Relaxed structures from a DFT study of the reaction N-H* + GaMe3 → N-GaMe2* + CH4 (first ligand exchange) on TiN(111), with a full layer of NH in the places of the next N

They can include metastable forms and reference structures, such as a clean host or a free molecule. Learned potentials proposed many of the starting structures, and made any amorphous part.

A slab (C3GaH21N48O12Ti48), relaxed in r2SCAN+rVV10 with the first 48 atoms held:
133
Lattice="10.3475 0 0 -5.1737 8.9612 0 0 0 27.5" pbc="T T F"
O 1.725 0 6
O 6.898 0 6
O -0.862 1.494 6
O 4.311 1.494 6
O 1.725 2.987 6
O 6.898 2.987 6
O -0.862 4.481 6
O 4.311 4.481 6
O -3.449 5.974 6
O 1.725 5.974 6
O -0.862 7.468 6
O 4.312 7.468 6
Ti 3.449 0 6.95
Ti 8.623 0 6.95
Ti 0.862 1.494 6.95
Ti 6.036 1.494 6.95
Ti -1.725 2.987 6.95
Ti 3.449 2.987 6.95
Ti 0.862 4.481 6.95
Ti 6.036 4.481 6.95
Ti -1.725 5.974 6.95
Ti 3.449 5.974 6.95
Ti -4.311 7.468 6.95
Ti 0.862 7.468 6.95
N 0 0 8.169
N 5.174 0 8.169
N 2.587 1.494 8.169
N 7.761 1.494 8.169
N 0 2.987 8.169
N 5.174 2.987 8.169
N -2.587 4.481 8.169
N 2.587 4.481 8.169
N 0 5.974 8.169
N 5.174 5.974 8.169
N -2.587 7.468 8.169
N 2.587 7.468 8.169
Ti 1.725 0 9.389
Ti 6.898 0 9.389
Ti -0.862 1.494 9.389
Ti 4.311 1.494 9.389
Ti 1.725 2.987 9.389
Ti 6.898 2.987 9.389
Ti -0.862 4.481 9.389
Ti 4.311 4.481 9.389
Ti -3.449 5.974 9.389
Ti 1.725 5.974 9.389
Ti -0.862 7.468 9.389
Ti 4.312 7.468 9.389
N 3.45 0 10.61
N 8.622 -0.001 10.611
N 0.862 1.494 10.61
N 6.036 1.493 10.61
N -1.724 2.987 10.61
N 3.449 2.988 10.611
N 0.863 4.482 10.612
N 6.036 4.481 10.61
N -1.723 5.974 10.611
N 3.448 5.974 10.612
N -4.312 7.468 10.61
N 0.863 7.467 10.612
Ti 0 0 11.831
Ti 5.173 0.002 11.835
Ti 2.587 1.494 11.831
Ti 7.76 1.494 11.831
Ti 0 2.986 11.835
Ti 5.175 2.988 11.83
Ti -2.586 4.481 11.831
Ti 2.586 4.482 11.841
Ti 0.002 5.975 11.84
Ti 5.176 5.974 11.835
Ti -2.586 7.469 11.831
Ti 2.587 7.467 11.841
N 1.725 0 13.049
N -0.862 1.493 13.049
N 4.311 1.494 13.049
N 6.898 2.987 13.049
N -3.449 5.974 13.049
N 6.897 0 13.052
N 1.723 2.987 13.052
N -0.862 4.479 13.052
N 4.312 4.481 13.052
N 1.725 5.974 13.063
N -0.862 7.469 13.052
N 4.312 7.467 13.052
Ti 8.628 0.009 14.278
Ti 0.867 1.498 14.283
Ti 6.04 1.491 14.282
Ti -1.724 2.993 14.283
Ti 3.454 2.981 14.278
Ti 0.863 4.482 14.298
Ti 6.031 4.48 14.283
Ti -1.733 5.974 14.277
Ti 3.448 5.976 14.297
Ti 0.863 7.467 14.296
Ti 6.032 7.471 14.282
Ti -1.723 8.956 14.283
N 0 0.001 15.356
N 5.172 0.003 15.352
N 2.588 1.494 15.356
N 7.761 1.494 15.356
N -0.002 2.985 15.352
N 5.173 2.987 15.356
N -2.588 4.481 15.356
N 2.589 4.478 15.36
N -0.004 5.974 15.36
N 5.177 5.975 15.352
N -2.587 7.467 15.356
N 2.589 7.471 15.36
H 0.011 0.016 16.37
H 5.166 0.017 16.365
H 2.597 1.476 16.37
H 7.768 1.512 16.37
H -0.011 2.97 16.365
H 5.186 2.97 16.37
H 2.648 4.379 16.367
H 7.741 4.479 16.37
H -0.121 5.976 16.367
H 5.194 5.975 16.365
H -2.606 7.468 16.37
H 2.646 7.573 16.367
H 1.288 3.444 18.101
H -0.252 4.331 18.1
H 4.134 5.09 18.102
H 4.133 6.867 18.101
H -0.252 7.621 18.095
H 1.286 8.511 18.11
Ga 1.722 5.977 18.391
C 0.743 4.279 18.546
C 3.681 5.979 18.546
C 0.74 7.673 18.547
H 0.615 4.058 19.611
H 3.937 5.979 19.612
H 0.605 7.889 19.613

A slab (C3GaH21N48O12Ti48), relaxed in r2SCAN+rVV10 with the first 48 atoms held:
133
Lattice="10.3475 0 0 -5.1737 8.9612 0 0 0 27.5" pbc="T T F"
O 1.725 0 6
O 6.898 0 6
O -0.862 1.494 6
O 4.311 1.494 6
O 1.725 2.987 6
O 6.898 2.987 6
O -0.862 4.481 6
O 4.311 4.481 6
O -3.449 5.974 6
O 1.725 5.974 6
O -0.862 7.468 6
O 4.312 7.468 6
Ti 3.449 0 6.95
Ti 8.623 0 6.95
Ti 0.862 1.494 6.95
Ti 6.036 1.494 6.95
Ti -1.725 2.987 6.95
Ti 3.449 2.987 6.95
Ti 0.862 4.481 6.95
Ti 6.036 4.481 6.95
Ti -1.725 5.974 6.95
Ti 3.449 5.974 6.95
Ti -4.311 7.468 6.95
Ti 0.862 7.468 6.95
N 0 0 8.169
N 5.174 0 8.169
N 2.587 1.494 8.169
N 7.761 1.494 8.169
N 0 2.987 8.169
N 5.174 2.987 8.169
N -2.587 4.481 8.169
N 2.587 4.481 8.169
N 0 5.974 8.169
N 5.174 5.974 8.169
N -2.587 7.468 8.169
N 2.587 7.468 8.169
Ti 1.725 0 9.389
Ti 6.898 0 9.389
Ti -0.862 1.494 9.389
Ti 4.311 1.494 9.389
Ti 1.725 2.987 9.389
Ti 6.898 2.987 9.389
Ti -0.862 4.481 9.389
Ti 4.311 4.481 9.389
Ti -3.449 5.974 9.389
Ti 1.725 5.974 9.389
Ti -0.862 7.468 9.389
Ti 4.312 7.468 9.389
N 3.449 0 10.61
N 0.862 1.494 10.609
N 6.036 1.494 10.609
N -1.724 2.987 10.61
N 3.449 2.989 10.611
N 0.864 4.482 10.612
N 6.035 4.482 10.612
N -1.724 5.974 10.609
N 3.449 5.974 10.613
N 0.864 7.467 10.612
N 6.035 7.467 10.612
N 3.449 8.96 10.611
Ti 0.001 0.002 11.834
Ti 5.173 0.003 11.831
Ti 2.585 1.492 11.83
Ti 7.759 1.496 11.83
Ti 0 2.985 11.83
Ti 5.174 2.986 11.834
Ti -2.584 4.483 11.83
Ti 2.589 4.484 11.841
Ti -0.001 5.975 11.835
Ti 5.171 5.974 11.84
Ti -2.584 7.467 11.831
Ti 2.589 7.466 11.841
N 1.725 0.001 13.049
N 6.898 0 13.048
N -0.862 1.495 13.048
N 4.311 1.492 13.049
N 1.724 2.987 13.048
N 6.899 2.986 13.049
N -0.864 4.48 13.049
N -3.449 5.974 13.048
N -0.863 7.468 13.049
N 4.309 4.484 13.06
N 1.729 5.974 13.06
N 4.309 7.464 13.059
Ti 3.45 0.001 14.282
Ti 8.631 0.004 14.277
Ti 0.867 1.502 14.284
Ti 6.042 1.486 14.285
Ti -1.724 2.988 14.281
Ti 3.457 2.985 14.278
Ti 0.856 4.486 14.278
Ti 6.035 4.473 14.279
Ti -1.734 5.975 14.285
Ti 3.449 5.975 14.332
Ti -4.312 7.476 14.278
Ti 0.856 7.464 14.279
N 0.005 0.009 15.345
N 5.179 2.979 15.345
N -0.01 5.974 15.345
N 2.589 1.497 15.357
N 7.763 1.49 15.357
N 0.002 2.99 15.357
N 2.583 4.476 15.365
N 7.757 4.481 15.357
N 5.179 5.974 15.365
N -2.591 7.468 15.357
N 2.585 7.473 15.365
N 0.002 8.958 15.358
H 0.006 0.015 16.358
H 5.161 0.011 16.372
H 2.582 1.482 16.372
H 7.763 1.507 16.371
H -0.01 2.98 16.371
H 5.179 2.972 16.359
H 2.51 4.347 16.368
H -2.579 4.472 16.372
H -0.016 5.971 16.358
H 5.327 5.977 16.368
H -2.576 7.472 16.371
H 2.511 7.61 16.367
H 1.037 6.878 18.035
H 3.874 3.446 18.069
H 5.416 4.331 18.065
H 1.023 5.101 18.104
H 5.428 7.625 18.052
H 3.895 8.524 18.085
Ga 3.446 5.986 18.327
C 4.418 4.287 18.505
C 1.489 6.003 18.506
C 4.437 7.675 18.506
H 4.54 4.08 19.574
H 1.251 6.047 19.575
H 4.576 7.872 19.575

A slab (C3GaH21N48O12Ti48), relaxed in r2SCAN+rVV10 with the first 48 atoms held:
133
Lattice="10.3475 0 0 -5.1737 8.9612 0 0 0 27.5" pbc="T T F"
O 1.725 0 6
O 6.898 0 6
O -0.862 1.494 6
O 4.312 1.494 6
O 1.725 2.987 6
O 6.898 2.987 6
O -0.862 4.481 6
O 4.312 4.481 6
O -3.449 5.974 6
O 1.725 5.974 6
O -0.862 7.468 6
O 4.312 7.468 6
Ti 3.449 0 6.95
Ti 8.623 0 6.95
Ti 0.862 1.494 6.95
Ti 6.036 1.494 6.95
Ti -1.725 2.987 6.95
Ti 3.449 2.987 6.95
Ti 0.862 4.481 6.95
Ti 6.036 4.481 6.95
Ti -1.725 5.974 6.95
Ti 3.449 5.974 6.95
Ti -4.312 7.468 6.95
Ti 0.862 7.468 6.95
N 0 0 8.17
N 5.174 0 8.17
N 2.587 1.494 8.17
N 7.761 1.494 8.17
N 0 2.987 8.17
N 5.174 2.987 8.17
N -2.587 4.481 8.17
N 2.587 4.481 8.17
N 0 5.974 8.17
N 5.174 5.974 8.17
N -2.587 7.468 8.17
N 2.587 7.468 8.17
Ti 1.725 0 9.389
Ti 6.898 0 9.389
Ti -0.862 1.494 9.389
Ti 4.312 1.494 9.389
Ti 1.725 2.987 9.389
Ti 6.898 2.987 9.389
Ti -0.862 4.481 9.389
Ti 4.312 4.481 9.389
Ti -3.449 5.974 9.389
Ti 1.725 5.974 9.389
Ti -0.862 7.468 9.389
Ti 4.312 7.468 9.389
N 3.449 0.002 10.612
N 8.624 0.001 10.61
N 0.864 1.495 10.611
N 6.035 1.495 10.612
N -1.724 2.988 10.61
N 3.45 2.987 10.613
N 0.864 4.48 10.613
N 6.035 4.48 10.611
N -1.724 5.974 10.61
N 3.449 5.974 10.612
N -4.311 7.468 10.609
N 0.862 7.468 10.609
Ti 5.175 0 11.835
Ti 2.588 1.497 11.841
Ti 7.763 1.495 11.83
Ti 0 2.987 11.835
Ti 5.172 2.989 11.841
Ti -2.585 4.481 11.83
Ti 2.589 4.478 11.842
Ti 0.001 5.978 11.832
Ti 5.176 5.975 11.835
Ti -2.589 7.466 11.831
Ti 2.585 7.471 11.831
Ti -5.173 8.959 11.831
N 1.725 -0.001 13.049
N 6.899 0 13.049
N 9.484 1.493 13.049
N 6.899 2.987 13.048
N -0.864 4.481 13.048
N -3.448 5.975 13.05
N 1.725 5.975 13.048
N -0.862 7.467 13.049
N 4.312 7.469 13.049
N 4.309 1.498 13.059
N 1.729 2.987 13.06
N 4.309 4.477 13.061
Ti 8.624 0.003 14.281
Ti 0.858 1.5 14.279
Ti 6.036 1.485 14.279
Ti 3.45 2.988 14.332
Ti 8.614 2.989 14.283
Ti 0.857 4.477 14.279
Ti 6.035 4.489 14.279
Ti -1.725 5.974 14.282
Ti 3.456 5.979 14.28
Ti -4.307 7.477 14.284
Ti 0.868 7.46 14.284
Ti -1.717 8.957 14.279
N -0.009 2.988 15.345
N 5.179 5.983 15.346
N 0.005 8.952 15.346
N 0.002 0.004 15.357
N 2.585 1.488 15.366
N 7.757 1.494 15.357
N 5.18 2.987 15.366
N 2.584 4.486 15.365
N 7.757 4.481 15.357
N 0.002 5.971 15.357
N -2.585 7.471 15.358
N 2.59 7.465 15.357
H 2.509 1.353 16.368
H 7.775 1.488 16.372
H -0.017 2.989 16.358
H 5.337 2.985 16.368
H -2.574 4.482 16.372
H 2.506 4.618 16.367
H -0.012 5.981 16.372
H 5.184 5.987 16.359
H -2.585 7.454 16.372
H 2.583 7.486 16.372
H 0.008 8.948 16.359
H 5.16 8.953 16.372
H 3.893 0.449 18.079
H 5.43 1.341 18.07
H 1.035 2.096 18.058
H 1.03 3.873 18.083
H 5.425 4.64 18.08
H 3.883 5.524 18.065
Ga 3.449 2.987 18.328
C 4.432 1.294 18.511
C 1.492 2.98 18.508
C 4.422 4.685 18.51
H 4.556 1.093 19.581
H 1.254 2.964 19.578
H 4.532 4.895 19.579

A slab (C2GaH17N48O12Ti48), relaxed in r2SCAN+rVV10 with the first 48 atoms held:
128
Lattice="10.3475 0 0 -5.1737 8.9612 0 0 0 27.5" pbc="T T F"
O 1.725 0 6
O 6.898 0 6
O -0.862 1.494 6
O 4.311 1.494 6
O 1.725 2.987 6
O 6.898 2.987 6
O -0.862 4.481 6
O 4.311 4.481 6
O -3.449 5.974 6
O 1.725 5.974 6
O -0.862 7.468 6
O 4.312 7.468 6
Ti 3.449 0 6.95
Ti 8.623 0 6.95
Ti 0.862 1.494 6.95
Ti 6.036 1.494 6.95
Ti -1.725 2.987 6.95
Ti 3.449 2.987 6.95
Ti 0.862 4.481 6.95
Ti 6.036 4.481 6.95
Ti -1.725 5.974 6.95
Ti 3.449 5.974 6.95
Ti -4.311 7.468 6.95
Ti 0.862 7.468 6.95
N 0 0 8.169
N 5.174 0 8.169
N 2.587 1.494 8.169
N 7.761 1.494 8.169
N 0 2.987 8.169
N 5.174 2.987 8.169
N -2.587 4.481 8.169
N 2.587 4.481 8.169
N 0 5.974 8.169
N 5.174 5.974 8.169
N -2.587 7.468 8.169
N 2.587 7.468 8.169
Ti 1.725 0 9.389
Ti 6.898 0 9.389
Ti -0.862 1.494 9.389
Ti 4.311 1.494 9.389
Ti 1.725 2.987 9.389
Ti 6.898 2.987 9.389
Ti -0.862 4.481 9.389
Ti 4.311 4.481 9.389
Ti -3.449 5.974 9.389
Ti 1.725 5.974 9.389
Ti -0.862 7.468 9.389
Ti 4.312 7.468 9.389
N 3.45 0 10.61
N 8.622 -0.001 10.613
N 0.862 1.493 10.61
N 6.037 1.493 10.611
N -1.724 2.986 10.61
N 3.45 2.988 10.609
N 0.864 4.483 10.61
N 6.035 4.481 10.609
N -1.724 5.974 10.61
N 3.449 5.975 10.612
N 0.864 7.468 10.613
N 6.034 7.467 10.611
Ti 0.002 0.001 11.836
Ti 5.173 0.002 11.836
Ti 2.588 1.494 11.829
Ti 7.76 1.496 11.837
Ti 0.001 2.989 11.826
Ti 5.174 2.987 11.831
Ti -2.587 4.481 11.829
Ti 2.588 4.48 11.836
Ti -0.001 5.974 11.836
Ti 5.174 5.973 11.836
Ti -2.588 7.468 11.825
Ti 2.589 7.465 11.848
N 1.727 0 13.047
N 4.312 1.494 13.05
N 1.723 2.988 13.046
N 6.898 2.987 13.05
N -0.864 4.479 13.047
N -3.449 5.976 13.046
N -0.857 7.469 13.049
N 9.482 1.49 13.05
N 4.307 4.488 13.053
N 1.726 5.973 13.058
N 4.311 7.466 13.058
N 1.725 8.96 13.058
Ti 3.443 0.001 14.28
Ti 0.865 1.504 14.274
Ti 6.039 1.491 14.287
Ti -1.721 2.994 14.281
Ti 3.457 2.983 14.27
Ti 0.864 4.488 14.281
Ti 6.037 4.472 14.271
Ti -1.733 5.977 14.273
Ti 3.448 5.978 14.317
Ti 0.871 7.468 14.307
Ti 6.03 7.47 14.281
Ti 3.446 8.955 14.307
N 0.008 0.012 15.34
N -0.013 5.974 15.341
N 5.166 0.002 15.36
N 2.586 1.498 15.352
N 7.763 1.501 15.36
N 0.002 2.992 15.355
N 5.175 2.986 15.354
N -2.589 4.484 15.352
N 2.587 4.477 15.369
N 5.177 5.973 15.37
N -2.591 7.468 15.355
N 2.582 7.477 15.375
H 0.048 0.042 16.351
H 5.141 0.014 16.375
H 2.585 1.484 16.367
H 7.766 1.535 16.375
H 0 2.985 16.37
H 5.171 2.99 16.369
H 2.569 4.318 16.37
H -2.582 4.483 16.367
H 5.324 5.909 16.372
H -0.06 5.954 16.351
H -2.579 7.464 16.369
Ga 2.772 7.147 17.178
H 1.176 5.205 17.865
H 5.237 7.581 17.889
H 9.403 0.027 18.224
C 1.404 6.203 18.245
C 4.255 7.894 18.248
H 0.47 6.773 18.251
H 1.744 6.112 19.278
H 4.151 7.581 19.288

A slab (C2GaH17N48O12Ti48), relaxed in r2SCAN+rVV10 with the first 48 atoms held:
128
Lattice="10.3475 0 0 -5.1737 8.9612 0 0 0 27.5" pbc="T T F"
O 1.725 0 6
O 6.898 0 6
O -0.862 1.494 6
O 4.311 1.494 6
O 1.725 2.987 6
O 6.898 2.987 6
O -0.862 4.481 6
O 4.311 4.481 6
O -3.449 5.974 6
O 1.725 5.974 6
O -0.862 7.468 6
O 4.312 7.468 6
Ti 3.449 0 6.95
Ti 8.623 0 6.95
Ti 0.862 1.494 6.95
Ti 6.036 1.494 6.95
Ti -1.725 2.987 6.95
Ti 3.449 2.987 6.95
Ti 0.862 4.481 6.95
Ti 6.036 4.481 6.95
Ti -1.725 5.974 6.95
Ti 3.449 5.974 6.95
Ti -4.311 7.468 6.95
Ti 0.862 7.468 6.95
N 0 0 8.169
N 5.174 0 8.169
N 2.587 1.494 8.169
N 7.761 1.494 8.169
N 0 2.987 8.169
N 5.174 2.987 8.169
N -2.587 4.481 8.169
N 2.587 4.481 8.169
N 0 5.974 8.169
N 5.174 5.974 8.169
N -2.587 7.468 8.169
N 2.587 7.468 8.169
Ti 1.725 0 9.389
Ti 6.898 0 9.389
Ti -0.862 1.494 9.389
Ti 4.311 1.494 9.389
Ti 1.725 2.987 9.389
Ti 6.898 2.987 9.389
Ti -0.862 4.481 9.389
Ti 4.311 4.481 9.389
Ti -3.449 5.974 9.389
Ti 1.725 5.974 9.389
Ti -0.862 7.468 9.389
Ti 4.312 7.468 9.389
N 3.45 -0.001 10.61
N 8.622 0 10.613
N 0.862 1.494 10.611
N 6.037 1.492 10.611
N -1.724 2.987 10.61
N 3.449 2.988 10.61
N 0.864 4.483 10.612
N 6.035 4.481 10.611
N -1.723 5.974 10.611
N 3.449 5.975 10.613
N 0.864 7.468 10.613
N 6.034 7.468 10.611
Ti 0.002 -0.001 11.837
Ti 5.173 0.002 11.836
Ti 2.589 1.494 11.829
Ti 7.759 1.497 11.837
Ti 0 2.988 11.83
Ti 5.175 2.987 11.828
Ti -2.587 4.481 11.831
Ti 2.588 4.48 11.836
Ti -0.001 5.974 11.836
Ti 5.175 5.974 11.836
Ti -2.588 7.468 11.826
Ti 2.587 7.465 11.847
N 1.727 -0.001 13.047
N 4.312 1.494 13.047
N 1.723 2.987 13.048
N 6.897 2.988 13.049
N -3.449 5.975 13.047
N 9.483 1.49 13.051
N -0.863 4.479 13.05
N 4.308 4.488 13.053
N 1.725 5.973 13.06
N -0.856 7.468 13.051
N 4.311 7.466 13.057
N 1.724 8.96 13.056
Ti 8.623 0.001 14.297
Ti 0.866 1.501 14.278
Ti 6.037 1.49 14.281
Ti -1.723 2.993 14.283
Ti 3.455 2.981 14.271
Ti 0.866 4.488 14.289
Ti 6.036 4.472 14.273
Ti -1.733 5.975 14.274
Ti 3.45 5.982 14.315
Ti 0.872 7.469 14.312
Ti 6.032 7.469 14.279
Ti -1.732 8.958 14.277
N 0.009 0.006 15.343
N 5.167 0.002 15.363
N 2.587 1.495 15.352
N 7.761 1.5 15.356
N 0.002 2.99 15.357
N 5.173 2.985 15.354
N 2.591 4.471 15.355
N 7.757 4.483 15.355
N -0.011 5.975 15.352
N 5.175 5.975 15.376
N -2.59 7.467 15.355
N 2.583 7.475 15.369
H 0.051 0.016 16.354
H 5.107 0.042 16.375
H 2.584 1.494 16.367
H 7.74 1.524 16.369
H 0 2.98 16.372
H 5.171 2.987 16.368
H 2.608 4.376 16.363
H -2.582 4.479 16.369
H 5.326 5.911 16.378
H -0.076 5.978 16.363
H -2.583 7.468 16.37
Ga 2.719 7.295 17.193
H 1.235 5.177 17.695
H 9.073 0.561 17.883
C 1.762 5.942 18.262
C 3.808 8.517 18.296
H 4.818 8.109 18.408
H 2.478 5.452 18.93
H 1.042 6.456 18.906
H 3.379 8.585 19.299

A slab (C2GaH17N48O12Ti48), relaxed in r2SCAN+rVV10 with the first 48 atoms held:
128
Lattice="10.3475 0 0 -5.1737 8.9612 0 0 0 27.5" pbc="T T F"
O 1.725 0 6
O 6.898 0 6
O -0.862 1.494 6
O 4.311 1.494 6
O 1.725 2.987 6
O 6.898 2.987 6
O -0.862 4.481 6
O 4.311 4.481 6
O -3.449 5.974 6
O 1.725 5.974 6
O -0.862 7.468 6
O 4.312 7.468 6
Ti 3.449 0 6.95
Ti 8.623 0 6.95
Ti 0.862 1.494 6.95
Ti 6.036 1.494 6.95
Ti -1.725 2.987 6.95
Ti 3.449 2.987 6.95
Ti 0.862 4.481 6.95
Ti 6.036 4.481 6.95
Ti -1.725 5.974 6.95
Ti 3.449 5.974 6.95
Ti -4.311 7.468 6.95
Ti 0.862 7.468 6.95
N 0 0 8.169
N 5.174 0 8.169
N 2.587 1.494 8.169
N 7.761 1.494 8.169
N 0 2.987 8.169
N 5.174 2.987 8.169
N -2.587 4.481 8.169
N 2.587 4.481 8.169
N 0 5.974 8.169
N 5.174 5.974 8.169
N -2.587 7.468 8.169
N 2.587 7.468 8.169
Ti 1.725 0 9.389
Ti 6.898 0 9.389
Ti -0.862 1.494 9.389
Ti 4.311 1.494 9.389
Ti 1.725 2.987 9.389
Ti 6.898 2.987 9.389
Ti -0.862 4.481 9.389
Ti 4.311 4.481 9.389
Ti -3.449 5.974 9.389
Ti 1.725 5.974 9.389
Ti -0.862 7.468 9.389
Ti 4.312 7.468 9.389
N 3.45 0 10.61
N 8.623 -0.001 10.613
N 0.862 1.494 10.61
N 6.037 1.492 10.61
N -1.724 2.986 10.61
N 3.449 2.988 10.61
N 0.863 4.483 10.611
N 6.035 4.481 10.61
N -1.724 5.974 10.609
N 3.448 5.975 10.613
N 0.864 7.468 10.612
N 6.034 7.468 10.61
Ti 0.004 0.001 11.836
Ti 5.173 0.002 11.836
Ti 2.587 1.494 11.83
Ti 7.759 1.496 11.837
Ti 0.001 2.987 11.83
Ti 5.175 2.986 11.826
Ti -2.588 4.483 11.829
Ti 2.588 4.48 11.836
Ti -0.001 5.975 11.835
Ti 5.175 5.974 11.835
Ti -2.588 7.468 11.828
Ti 2.585 7.466 11.846
N 1.726 0 13.049
N 4.312 1.495 13.047
N 1.723 2.986 13.05
N 6.897 2.989 13.047
N -0.862 4.479 13.048
N -3.449 5.974 13.047
N 6.897 -0.001 13.056
N 9.484 1.49 13.051
N 4.308 4.487 13.052
N 1.725 5.974 13.059
N -0.854 7.468 13.052
N 4.311 7.466 13.055
Ti 8.624 0.001 14.295
Ti 0.866 1.498 14.284
Ti 6.038 1.491 14.28
Ti -1.72 2.992 14.279
Ti 3.454 2.981 14.274
Ti 0.867 4.488 14.286
Ti 6.038 4.473 14.276
Ti -1.732 5.975 14.272
Ti 3.447 5.985 14.315
Ti 0.869 7.471 14.313
Ti 6.034 7.467 14.28
Ti -1.732 8.957 14.273
N 7.761 1.503 15.346
N 0.007 0.004 15.352
N 5.173 0.002 15.373
N 2.591 1.493 15.354
N 0.002 2.991 15.357
N 5.175 2.985 15.354
N -2.586 4.482 15.352
N 2.593 4.473 15.353
N -0.01 5.974 15.353
N 5.18 5.971 15.364
N -2.588 7.467 15.353
N 2.594 7.47 15.368
H 5.052 0.078 16.378
H 2.584 1.49 16.369
H 7.74 1.537 16.358
H -0.006 2.987 16.372
H 5.168 2.987 16.369
H 2.615 4.41 16.364
H -2.584 4.475 16.367
H -0.089 5.95 16.362
H 5.249 5.924 16.375
H -2.589 7.46 16.368
H -5.135 8.948 16.366
Ga 2.445 7.494 17.199
H 1.296 5.183 17.706
H 8.987 0.691 17.797
C 8.285 0.028 18.302
C 1.63 6.054 18.269
H 7.434 0.629 18.638
H 0.77 6.464 18.808
H 2.345 5.728 19.03
H 3.587 8.59 19.202

A slab (C2GaH17N48O12Ti48), relaxed in r2SCAN+rVV10 with the first 48 atoms held:
128
Lattice="10.3475 0 0 -5.1737 8.9612 0 0 0 27.5" pbc="T T F"
O 1.725 0 6
O 6.898 0 6
O -0.862 1.494 6
O 4.312 1.494 6
O 1.725 2.987 6
O 6.898 2.987 6
O -0.862 4.481 6
O 4.312 4.481 6
O -3.449 5.974 6
O 1.725 5.974 6
O -0.862 7.468 6
O 4.312 7.468 6
Ti 3.449 0 6.95
Ti 8.623 0 6.95
Ti 0.862 1.494 6.95
Ti 6.036 1.494 6.95
Ti -1.725 2.987 6.95
Ti 3.449 2.987 6.95
Ti 0.862 4.481 6.95
Ti 6.036 4.481 6.95
Ti -1.725 5.974 6.95
Ti 3.449 5.974 6.95
Ti -4.312 7.468 6.95
Ti 0.862 7.468 6.95
N 0 0 8.17
N 5.174 0 8.17
N 2.587 1.494 8.17
N 7.761 1.494 8.17
N 0 2.987 8.17
N 5.174 2.987 8.17
N -2.587 4.481 8.17
N 2.587 4.481 8.17
N 0 5.974 8.17
N 5.174 5.974 8.17
N -2.587 7.468 8.17
N 2.587 7.468 8.17
Ti 1.725 0 9.389
Ti 6.898 0 9.389
Ti -0.862 1.494 9.389
Ti 4.312 1.494 9.389
Ti 1.725 2.987 9.389
Ti 6.898 2.987 9.389
Ti -0.862 4.481 9.389
Ti 4.312 4.481 9.389
Ti -3.449 5.974 9.389
Ti 1.725 5.974 9.389
Ti -0.862 7.468 9.389
Ti 4.312 7.468 9.389
N 3.45 0 10.61
N 8.623 0 10.613
N 0.862 1.494 10.609
N 6.037 1.492 10.611
N -1.724 2.987 10.611
N 3.45 2.988 10.609
N 0.864 4.483 10.613
N 6.035 4.481 10.609
N -1.723 5.974 10.609
N 3.449 5.976 10.613
N 0.864 7.468 10.612
N 6.034 7.468 10.611
Ti 0.003 0.001 11.836
Ti 5.174 0.001 11.836
Ti 2.588 1.495 11.829
Ti 7.76 1.496 11.837
Ti 0.001 2.987 11.83
Ti 5.176 2.988 11.828
Ti -2.588 4.482 11.83
Ti 2.589 4.48 11.837
Ti -0.002 5.975 11.836
Ti 5.176 5.973 11.836
Ti -2.588 7.467 11.826
Ti 2.586 7.467 11.847
N 1.727 -0.001 13.047
N 4.312 1.494 13.047
N 1.723 2.987 13.048
N 6.897 2.988 13.049
N -0.863 4.479 13.049
N -3.448 5.975 13.047
N 6.898 -0.001 13.057
N 9.483 1.49 13.051
N 4.308 4.489 13.054
N 1.725 5.974 13.059
N -0.856 7.468 13.051
N 4.312 7.466 13.056
Ti 8.624 0.001 14.297
Ti 0.866 1.501 14.279
Ti 6.037 1.489 14.282
Ti -1.722 2.993 14.282
Ti 3.455 2.982 14.271
Ti 0.866 4.488 14.287
Ti 6.036 4.472 14.274
Ti -1.733 5.975 14.274
Ti 3.448 5.983 14.319
Ti 0.871 7.469 14.31
Ti 6.033 7.469 14.279
Ti -1.732 8.958 14.277
N 0.009 0.006 15.343
N -0.011 5.974 15.35
N 5.168 0.001 15.365
N 2.588 1.494 15.353
N 7.761 1.501 15.356
N 0.003 2.99 15.357
N 5.174 2.984 15.355
N 2.59 4.473 15.357
N 7.758 4.482 15.354
N 5.177 5.974 15.372
N -2.59 7.467 15.355
N 2.586 7.474 15.368
H 0.05 0.008 16.355
H 5.094 0.045 16.377
H 2.584 1.493 16.367
H 7.741 1.533 16.369
H -0.001 2.984 16.371
H 5.171 2.986 16.369
H 2.609 4.381 16.366
H -2.583 4.478 16.369
H 5.306 5.923 16.378
H -0.07 5.962 16.361
H -2.583 7.467 16.369
Ga 2.642 7.364 17.202
H 1.284 5.182 17.742
H 9.077 0.597 17.857
C 1.57 6.095 18.263
C 3.751 8.573 18.299
H 4.737 8.121 18.453
H 0.651 6.601 18.58
H 2.114 5.831 19.174
H 3.297 8.692 19.285
